Na substituting for Mg neighboring B substituting for Mg in magnesium oxide (charge -1, spin 1/2, about Cs symmetry, nucleus: O with 5 Mg at 1.96 to 2.05 Å, 2.76 Å from the atom with the most spin) was studied in DD-PBE0 on HSE06 geometries, where its isotropic hyperfine parameter a for ¹⁷O equals -38.7 MHz, its ¹⁷O anisotropic HFCC A_aniso (A∥ = A_iso + 2A_aniso) equals -4.15 MHz, its ¹⁷O quadrupole coupling constant equals 1.60 MHz and its N↑ − N↓ in the atom's Voronoi cell equals 0.037 electrons.

Within HSE06 on r²SCAN geometries, an In atom (bonded to 5 O at 2.09 to 2.22 Å) in amorphous oxide of In and Zn in the atomic ratio 1:2 (defect-free, quenched sample 3) (remark: such values missed their lab check, which had only other elements; a learned potential made the glass) is found to have a ¹¹⁵In quadrupole coupling C_Q (eQV_zz/h) of 118 MHz.

A C atom (bonded to 3 H and N; one of 6 alike) of intact adsorbed HfCp(NMe2)3 on pristine monoclinic HfO₂(001) (coverage 0.95 per nm²) was studied in r²SCAN on r²SCAN+rVV10 geometries (remark: the surface is metastable, as it has a lower form; partly dissociated, with a bond stretched by over 18%; a bond of the surface opens), where its Bader charge on C in the ground state equals 0.41 e, its final-state Bader charge of C, including the core-hole charge equals -0.73 e, its gain in QTAIM electron population of the adsorbate due to the core hole (exaggerates the charge transfer) equals 0.18 and its initial-state C 1s CLS range over like atoms (max − min) equals 1.06 eV.

Within r²SCAN+rVV10, the band of the antisymmetric C-H stretch of CH3 bonded to C (4 modes per cell) at the reacting site before the step N-Hf(NH2)(NEtMe)2* + NH3 → N-Hf(NH2)2(NEtMe)* + HNEtMe (earlier: Hf(NEtMe)4 binds at N-H and loses NEtMe as HNEtMe, then NH3 replaces the grafted group's NEtMe with NH2, releasing HNEtMe) on β-Si₃N₄(0001) with 6.0 NH₂/nm² and 6.0 NH/nm² (1.5 nm² cell) is found to have an average interatomic distance in the bonds that stretch of 1.094 Å and a Cartesian interatomic force constant along the bond of 29.5 eV/Å².

Within rev-vdW-DF2, molybdenum replacing one titanium atom 1.0 Å below the silicon-terminated (021) face of C49-TiSi₂ (axes a < c < b) (remark: this method missed its lab check on pure metals; the real surface would probably be partly covered by its own adatoms) is found to have a substitution energy E_sub (Mo on the Ti site, elemental solid reference states) of 0.71 eV and an energy change on moving the impurity to this site from an equivalent site 4.5 Å below the surface of -0.33 eV.

An O atom (bonded to 2 In and 2 Zn; 3.49 Å from the defect) at interstitial H (charge +1; as a hydroxyl; nearest metals In at 2.6 Å, In at 2.6 Å, Zn at 2.7 Å, Zn at 2.7 Å and In at 3.0 Å) in amorphous InGaZnO_x (In/Ga/Zn molar ratio 5/1/6) was studied in r²SCAN (remark: not checked against measurements; a learned potential made the glass; without the cell's charged background, about 0.2 eV higher per unit of positive charge; with the core hole its sign may differ), where its initial-state ΔBE(O 1s) vs. the O mean in the defect-free film equals -0.18 eV and its O 1s binding energy shift in the initial-state approximation, relative to the same atom without the defect equals -0.22 eV.

an Ge atom inserted into amorphous Ti₄₇N₃₃O₂₀ (relaxed from the largest voids, mean over sites) was studied in r²SCAN (remark: a learned potential made the glass), where its Bader charge of Ge at its equilibrium site equals -0.59 e, its V_Bader(Ge) at the energy minimum equals 21.8 Å3, its magnetic moment on Ge at its relaxed site equals 0 Bohr magnetons and its d_min(Ge–X) at rest, X = any neighbouring atom equals 2.08 Å.

The etch step (*Si)2(*SiH)SiH + H2O2(g) → (*Si)(*SiH)SiH(OH) + *Si(OH) (H2O2 breaking the Si-Si back bond; biaxially strained by +2%) on Si(100)(2×1) with two H atoms per dimer (one on each Si) (1.23 nm² cell) was studied in HSE06-D3(BJ)//r²SCAN+rVV10 (remark: not checked against measurements), where its reaction energy from separated reactants to product equals -4.17 eV.

Within r²SCAN, Co substituting for W at the (211) twin boundary in C11b WSi2 (substituting for W 1.6 Å from the boundary plane, one solute atom per 0.85 nm²) (remark: not checked against measurements) is found to have a bulk-to-segregation-site energy difference for the solute, substitutional in bulk WSi₂ as reference (negative = exothermic segregation) of -0.78 eV.

Within r²SCAN, H interstitial in amorphous Sn-Zn-O (Sn:Zn = 1:1) (155-atom sample no. 2, Fermi level at the conduction band minimum, against ½H2) (remark: a learned potential made the glass; not checked against measurements; corrected for the glass's own relaxation) is found to have a minimum E_form over sites (q = -1, non-hydride structures omitted at q = -1) of 0.74 eV.

Within HSE06 on r²SCAN geometries, an In atom (bonded to 5 O at 2.08 to 2.22 Å) in amorphous In-Ga-Zn oxide (In:Ga:Zn = 2:1:2) (defect-free, quenched sample 5) (remark: such values missed their lab check, which had only other elements; a learned potential made the glass) is found to have a ¹¹⁵In quadrupole coupling C_Q (eQV_zz/h) of 182 MHz.

loss of one H atom from adsorbed CH₃CC to the surface, forming CH₂CC* and H*, on Si-terminated Mo₅Si₃(110) was studied in harmonic transition-state theory on optB88-vdW//rev-vdW-DF2 (remark: the same calculation in rev-vdW-DF2 missed its lab check on barriers; the barrier may be too low, as DFT didn't follow the whole path), where its log₁₀ of the forward rate constant kf (s⁻¹) at 200 °C equals -2.6, its log₁₀ of the forward rate constant kf (s⁻¹) at 300 °C equals -0.1, its log₁₀ of the forward rate constant kf (s⁻¹) at 400 °C equals 1.7 and its log10 kb (s⁻¹ per site, unit coverages) at 300 °C equals 3.5.

Within ωB97X-D3(BJ), the product complex of the gas-phase protolysis Sc(Me-amd)3 + CH3OH → Sc(Me-amd)2(CH3O) + HMe-amd (singlet; HMe-amd: N,N'-dimethylacetamidine, Me-amd: N,N'-dimethylacetamidinate) is found to have a d(H–N) for the bond formed by the reaction of 1.04 Å and a Mayer bond order of the H–N bond formed in the reaction of 0.87.

Within RPBE//r²SCAN+rVV10, the reaction 1/2 Cl2(g) → Cl(surface) on initially bare diamond(100), with symmetric dimers (2×1), after adsorbing 4.0 Cl per nm² (1.01 nm² cell) (remark: r2SCAN+rVV10 missed its lab check on metals; r2SCAN+rVV10's magnetism here may be an artefact) is found to have an average ΔE of reaction over the coverage range from zero to the present coverage of -1.69 eV and a mean energy change of the reaction on going from 2.0 nm⁻² to this coverage of -1.68 eV.

Within r²SCAN on HSE06 geometries, a Zn antisite on the Ga site neighboring Hf substituting for In in IGZO (space group P2/m) (Ga and Zn ordered in rows, charge +1, spin 1/2, on the In site with 6 O at a mean 2.19 Å, about Cs symmetry, nucleus: O with 1 Ga at 1.94 Å and 2 Zn at 2.05 Å, with the most spin) is found to have a ¹⁷O quadrupole coupling constant of -9.33 MHz and a N↑ − N↓ in the atom's Voronoi cell of 0.667 electrons.

Within optB88-vdW//rev-vdW-DF2, the reaction Al(CH3CH(CH2)CH3)(acac)* → Al(acac)* + CH3CH(CH2)CH3* on Al/Cu-terminated η2-CuAl(001) (axes b < c < a) (acac: acetylacetonate) (remark: the same calculation in rev-vdW-DF2 missed its lab check; the barrier may be too low, as DFT didn't follow the whole path; a much lower path may exist) is found to have an ETS − EIS, with the adsorbed reactant as initial state of 1.87 eV.

An As monovacancy neighboring a Ga antisite on the As site in gallium arsenide (charge +1) was studied in r²SCAN, where its q_Bader(Ga) for one atom 1.4 Å from the defect center equals 0.23 e, its q_Bader(Ga) for one atom 1.6 Å from the defect center equals 0.09 e, its ⟨q_Bader⟩ over 2 Ga atoms at 3.2 Å from the defect centre equals 0.61 e, its ⟨q_Bader⟩ over 2 Ga atoms at 3.4 Å from the defect centre equals 0.42 e, its ⟨q_Bader⟩ over 2 As atoms at 3.4 Å from the defect centre equals -0.66 e and its ⟨q_Bader⟩ over 2 As atoms at 3.5 Å from the defect centre equals -0.65 e.

atomic oxygen incorporated interstitially just below the (101̄0)-oriented Ru surface (the most weakly bound atom of an adsorbed layer of 10.1 O atoms/nm² (7 per cell), with the others left on the surface, most stable site 2.15 to 4.3 Å deep) was studied in rev-vdW-DF2 (remark: this method missed its lab check on pure metals; metastable, as a structure with another adatom moved lies lower), where its ΔE relative to on-surface O equals 3.09 eV.

one NH3 molecule on free-standing monolayer h-BN with a 16-atom hole (four rings, fused as in pyrene) whose 10 rim atoms each carry one H (the relaxed defect's two sides differ, and one is called the upper) was studied in rev-vdW-DF2 on r²SCAN+rVV10 geometries (remark: r2SCAN+rVV10 missed its lab check on the few such cases measured), where its adsorption energy (in its physisorption well on the way out below, negative if bound) equals -0.310 eV and its adsorption energy (in its physisorption well on the upper side on the way in, negative if bound) equals -0.320 eV.

Within r²SCAN-D4/SMD//B3LYP-D4, acid hydrolysis of the W–O bond in the WO₃ cluster model WO₂(OH)-OWO₂OH by aqueous H₃O⁺ (2 further explicit waters, etchant at 1 mol/L, hydrolysis) (remark: this method missed its lab check; the change with temperature is unreliable; rough, as its top isn't a saddle; the metal has fewer neighbors than in many solids, so may react far more easily than its film; the metal may hold too few waters; ωB97M-V's barriers on metals are below measured ones; forms with a further bridge, which can be much lower, were left out) is found to have a log10 of the Eyring rate constant per bond (s⁻¹) at 80 °C and 1 M etchant of 8.2 and a log10 of the Eyring rate constant per bond (s⁻¹) at 160 °C and 1 M etchant of 7.4.

I* on Si-terminated CoSi₂(111) with Cl preadsorbed at a coverage of 9.0 nm⁻² (1.12 nm² cell) was studied in optB88-vdW//rev-vdW-DF2 (remark: the same calculation in rev-vdW-DF2 missed its lab check on clean surfaces; the surface itself rearranges; the layer rearranges into a higher form than its reference, and a lower one may exist; may include a further rebuilding of the surface), where its adsorption energy ΔE_ads (exothermic negative) equals -1.37 eV and its ΔE_ads relative to the clean surface (positive = weaker adsorption) equals 1.09 eV.

a •N≡Si2Ga dangling bond with an added F, near the interface of Si₃N₄ on polar-face GaN (1.1 Å into the amorphous Si3N4 from interface 1, the Ga face, (0001), of GaN against Si3N4) was studied in HSE06 (remark: one site in one model; the site was built around H, so may be tight; a lower structure may be missing; a nearby site is lower; a lower state of another sort isn't counted; the defect moves or rebonds away from this site; not checked against measurements), where its F binding energy at fixed charge state q = 0 (free-atom reference, positive = bound) equals 1.19 eV.

Within r²SCAN+rVV10, the removal of one surface atom as Nb(g) on niobium (110) surface, bare before adsorption, with 19.6 × 10¹⁴ H atoms/cm² adsorbed (0.92 nm² cell) (remark: not checked against measurements; an upper bound) is found to have a lowest removal energy found among the sites, with any ligands supplied by the surface of 8.51 eV.

Within ωB97M-V/SMD//B3LYP-D4 with no outer waters, the neutral complex [La(HO₂)₂(OH)(H₂O)₃] in water (roughly dodecahedral, singlet, ligand bound by 2 O and 2 OH, protonated at coordinated O ×2; ligand, in any protonation state: peroxide) is found to have an IAO charge on La of 1.73 e, a mean intrinsic atomic orbital (IAO) charge per HO₂ ligand of -0.63 e, a mean net charge per inner-sphere water molecule in the intrinsic atomic orbital basis of 0.04 e, a partial charge on the hydroxide ligand from intrinsic atomic orbital analysis of -0.58 e and a charge of the most positive hydrogen atom in the intrinsic atomic orbital basis of 0.428 e.